* ScCoCuIn (space group F4̄3m, #216), neutral vacant copper site, 32-atom cell, from the pure elements: r²SCAN formation enthalpy 0.75 eV
* LaIr(101̄0) slab (space group P6₃/mmc, #194), 11.5 Å film: TM density of electronic states g(E) within roughly 0.2 eV on either side of the Fermi level 0.550 states/eV per atom
* TiPt7 (space group I4/mmm): r²SCAN ΔH_f -0.51 eV per atom
* ErCuGe(112̄0) slab (space group P6₃mc, #186), 4.2 Å film: PBEsol nearest-neighbor distance averaged over all atoms 2.501 Å, geometric slab thickness excluding atomic radii 2.151 Å, minimum distance between any two atoms 2.440 Å
* ordered Mg₀.₅Zn₀.₅Sn₂O₃, neutral vacant tin site (site 1 of 4) in a sheet, 36-atom cell: vdW-DF2 net μ_spin per cell 2 μ_B, maximum site-projected spin moment 0.252 μ_B
* MgTi2O5 (space group C2/c), V substituting for Ti, 1 in 12: PBEsol energy of substitution 2.36 eV
* Hf₃GaC (space group Cmcm, #63), neutral vacant carbon site, 30-atom cell: HSE06 density of electronic states g(E) within roughly 0.4 eV on either side of the Fermi level 0.426 states/eV per atom
* TaCoAl₂ (space group P4/mmm, #123): PET-OMat-S (machine-learned potential) polycrystalline shear modulus in the Voigt-Reuss-Hill approximation 88.61 GPa, Hill Young's modulus E_H 224.9 GPa, elastic stiffness c11 284.0 GPa, elastic stiffness c12 84.48 GPa, elastic stiffness c13 128.0 GPa, elastic stiffness c33 215.7 GPa